Computed values

According to r2SCAN+rVV10, La4IrTe3 (space group Cmmm, no. 65) has a density of 7.18 g/cc, a formation energy with respect to competing phases of 33 meV per atom, an E_coh of 5.56 eV/atom and a D(EF) of 0.76 per eV per atom.

At the r2SCAN level, Pm4HgSe3 (space group I4/mmm) shows a density of 7.80 g/cc, a formation energy with respect to competing phases of -2 meV per atom and a D(EF) of 0.34 per eV per atom.